r2SCAN predicts that Ca2Pd2Pt [Immm] has an avg. Im ε$_{inter}$ for λ from 800 to 2500 nm of 30.
r2SCAN gives Y$_3$PdSe$_2$ [Fddd, No. 70] an Y–Pd nearest-neighbor distance of 2.80 Å and an Y–Se nearest-neighbor distance of 2.89 Å.
r²SCAN+rVV10 shifted to the HSE06 gap predicts that FrTiPo$_2$ [C2/c, No. 15] has a computed blueshift of the absorption onset from the bandgap of 0.18 eV, an absorption threshold for vertical transitions at α = 10 μm⁻¹ of 2.54 eV and a η$_{max}$ of an ideal 0.5 μm thick solar cell (direct transitions only) of 20.6 %.
r²SCAN+U gives MgPaPuO6 [P-31c] a m(Pu) of 2.77 μB and a m(O) of -0.03 μB.
r2SCAN predicts that Ba$_2$Sn$_8$Bi [P-1, No. 2] has a ΔH$_f$ of -0.29 eV per atom.
r2SCAN predicts that IrPtSi$_4$ [I4$_1$/amd, No. 141] has a K$_0$ of 184 GPa.
r2SCAN gives Ti$_6$CuGa$_5$ [Cmmm, No. 65] a zz component of the Cu electric-field-gradient tensor in its principal axis system of -2.49 ×10²¹ V/m², an asymmetry parameter η of the Cu EFG tensor of 0.08, an absolute value of the nuclear quadrupole coupling constant of copper of 13.2 MHz and a frequency of the uppermost Cu NQR line of 6.62 MHz.
r²SCAN shifted to the HSE06 gap gives Na$_6$CrP$_4$ [P6$_3$mc, No. 186] an ordinary index n$_o$ at 589 nm (E ⊥ c) of 2.47 and an index of refraction along c at a wavelength of 589 nm of 2.17.
r²SCAN+SOC gives Rb3Ag3MgBr8 [R-3m] a valence-band spin splitting of 0.00 meV, a coefficient α of the SOC-induced valence-band spin splitting of 0.00 eV Å, a spin-orbit-induced spin splitting in the conduction band of 0.00 meV and a spin-splitting parameter α of the conduction band of 0.00 eV Å.
r2SCAN gives Ba$_6$Ag$_2$Zn [Immm, No. 71] a magnetisation μ$_{0M}$ of 0.004 T and a spin polarization at the Fermi level of -27 %.
r2SCAN gives V$_6$WGe [Amm2, No. 38] a L* value of 78, an a* value of 3, a color parameter b* of 0.00 and a C* (CIELAB color) of 3.
r²SCAN+rVV10 gives Ag(AsF6)2 [P-1] a shear modulus of 10.7 GPa, a Young's modulus of elasticity of 27.8 GPa, a Poisson's ratio of 0.30, a density ρ of 4.26 g/cc, a bulk modulus (K) of 22.9 GPa and a universal anisotropy index A^U of 1.5.
r2SCAN predicts that SrAuZnGa2 [I-4m2] has a hyperbolic spectral bandwidth Δ(ħω) of 0.00 eV and an avg. Im ε$_{inter}$ for λ from 800 to 2500 nm of 25.
r²SCAN+U predicts that monoclinic double perovskite Sr$_2$NiTeO$_6$ has a shear modulus of 47.7 GPa, a Young's modulus of elasticity of 129 GPa, a Poisson's ratio of 0.35, a density ρ of 6.12 g/cc, a bulk modulus (K) of 143 GPa and a universal anisotropy index A^U of 2.4. When it is measured, the density is 6.15 g/cm³ (monoclinic distorted perovskite, X-ray density, X-ray diffraction).
r²SCAN+rVV10 shifted to the HSE06 gap gives Ba$_3$InSb$_3$ [Cmce, No. 64] a static index of refraction (electronic only) of 3.16, an optical permittivity ε$_{opt}$ of 10.0, a RI at 589 nm of 3.55, a birefringence Δn at long wavelengths of 0.118, a 589 nm birefringence of 0.081 and an absorption threshold for vertical transitions at α = 1 μm⁻¹ of 1.03 eV.
HSE06 predicts that TlCuRuCl$_6$ [P2$_1$, No. 4] has a computed direct band gap of 1.48 eV.
r2SCAN predicts that HfRhPdGa [I-4m2, No. 119] has a zz component of the Pd electric-field-gradient tensor in its principal axis system of -1.61 ×10²¹ V/m², an asymmetry parameter η of the Pd EFG tensor of 0.00, an absolute value of the nuclear quadrupole coupling constant of palladium of 25.7 MHz, a frequency of the uppermost Pd NQR line of 7.71 MHz, a zz component of the Ga electric-field-gradient tensor in its principal axis system of 1.27 ×10²¹ V/m² and an asymmetry parameter η of the Ga EFG tensor of 0.00.
r2SCAN predicts that MgMoO$_4$ [Cmcm, No. 63] has a 44 component of the elastic stiffness tensor in Voigt notation of 51.7 GPa, a 55 component of the elastic stiffness tensor in Voigt notation of 44.1 GPa and a 66 component of the elastic stiffness tensor in Voigt notation of 38.4 GPa.
r2SCAN predicts that Ca$_2$MgTaO$_6$ [P2$_1$/c, No. 14] has a 46 component of the elastic stiffness tensor in Voigt notation of 0.4 GPa.
r²SCAN+rVV10 predicts that 6R-PbI$_2$ has an energy separation ΔE to the next valence band of 0.69 eV.
HSE06 predicts that C$_8$H$_{12}$FeN$_2$O$_4$S [Pmc2$_1$, No. 26] has a computed direct band gap of 3.93 eV.
r²SCAN+rVV10 gives C$_6$H$_{14}$CuN$_4$O$_{12}$ [P-1, No. 2] an electron DOS effective mass of 14 mₑ, a CB effective density of states at 300 K of 1.3e+21 cm⁻³, a spacing of the two lowest conduction bands in the spin channel of the CBM of 0.97 eV, an energy offset to the CBM of the other spin channel of 0.99 eV, an effective mass of a hole (m*$_h$) of 36 mₑ and a hole density-of-states effective mass of 16 mₑ.
r²SCAN+rVV10 gives C$_{18}$H$_{28}$CuN$_6$O$_{10}$ [P-1, No. 2] a magnetisation μ$_{0M}$ of 0.021 T.
r²SCAN+rVV10 shifted to the HSE06 gap gives HfZr$_2$Se$_6$ [P-31m, No. 162] an ordinary index n$_o$ at 589 nm (E ⊥ c) of 4.87 and an index of refraction along c at a wavelength of 589 nm of 3.90.
r2SCAN gives La2IrAgAl [P21/m] a reflectance at 450 nm of 47 %, a reflectance at 550 nm of 52 %, a reflectance at 633 nm of 53 % and a reflectance at 650 nm of 54 %.
r2SCAN predicts that CeCrOSe$_2$ [C2/m, No. 12] has a m(Ce) of 0.87 μB.
r²SCAN+rVV10 gives La$_8$CN$_3$ [C2/m, No. 12] a number of interstitial electrons per formula unit of 0.17.
r2SCAN gives Pd2US4 [I41/a] a K$_0$ of 98 GPa.
r2SCAN predicts that ScZrZn$_4$ [Immm, No. 71] (remark: metallic, and in good metals electrons carry most of the heat) has a Pugh's ratio B/G of 1.49, a longitudinal wave velocity of 5.37 km s⁻¹, a transverse acoustic velocity of 3.20 km s⁻¹, a mean sound speed of 3.54 km s⁻¹, a Debye temperature T$_D$ of 409 K and a κ$_L$,min of 0.99 W/mK.
r2SCAN predicts that SrRuIrAs$_2$ [I-4m2, No. 119] has a DOS at the Fermi level (SOC included) of 0.36 per eV per atom.
r2SCAN predicts that Rh3InGa2 [P4/mmm] has a L* value of 75, an a* value of 1, a color parameter b* of 2 and a C* (CIELAB color) of 2.
r2SCAN predicts that HfTi4Mn [C2/m] (remark: metallic, and in good metals electrons carry most of the heat) has a Pugh's ratio B/G of 1.92, a longitudinal wave velocity of 5.59 km s⁻¹, a transverse acoustic velocity of 3.10 km s⁻¹, a mean sound speed of 3.45 km s⁻¹, a Debye temperature T$_D$ of 403 K and a κ$_L$,min of 1.0 W/mK.